Simulation summary

crystal & space group & case & experiment & theory & result \\
\hline
HfNiBeB3 & Amm2 & - & - & r²SCAN & bulk modulus 220 GPa \\
KTlH4 & I41/a & - & - & HSE & theoretical least direct gap 4.36 eV \\
CsLu3O5 & No. 62 & - & - & DD-r²SCANH with spin-orbit coupling & theoretical band gap 6.44 eV \\
Fe5Te2O12 & No. 2 & - & - & r²SCAN+U & largest atomic moment 3.89 μB; magnetisation 0.11 T; lead of parallel spins over the best other order -31 meV per magnetic atom \\
vanadium(II) fluoride (VF2) & No. 141 & - & - & r²SCAN+U & formation energy -2.88 eV per atom \\
Ir3Al2Si4 & No. 12 & - & - & r²SCAN & magnetic moment 0.00 μB per atom \\
Zr3Rh4Ge4 & No. 71 & wavelength: 633, thickness: 10 & - & r²SCAN & chroma C* 3; share of sunlight that a flat surface absorbs 46 %; share of daylight that a film 10 nm thick passes 21 %; width of the hyperbolic range of photon energy 0.00 eV \\
monoclinic chromium monosulfide & - & - & ordered moment 3.4 μB (for Cr, 77 K) & HSE & largest atomic moment 3.41 μB; magnetisation 0.00 T \\